GaNbO4 in P-4m2
functional: DFT (r2SCAN)
computed smallest direct gap: 2.677 eV

VGaS$_2$Se$_2$ in P$\bar{4}$m2, No. 115, -1.5% biaxial strain in the (001) plane
functional: DFT (LDA)
magnetic moment: 0.16 μB/atom